Calculated properties

crystal	symmetry	theory	result
MoP2O6	C2/c	r2SCAN+U	heat of formation -2.15 eV atom⁻¹
tetragonal PaGeTe	I4/mmm, #139	DFT-r2SCAN	calculated density 9.46 g/cm^3; formation energy with respect to competing phases -74 meV atom⁻¹; cohesive energy 5.02 eV atom⁻¹; total density of states (TDOS) at E<sub>F</sub> 0.60 per eV per atom
orthorhombic LiAl<sub>2</sub>AsS<sub>2</sub>	Cmc2<sub>1</sub>, #36	DFT-r2SCAN	mean atomic volume 21.0 Å³/atom
trigonal K<sub>2</sub>Na<sub>4</sub>RaBa<sub>2</sub>O<sub>6</sub>	P-3m1, #164	r2SCAN+rVV10	calculated density 4.62 g/cm^3; cohesive energy 3.85 eV atom⁻¹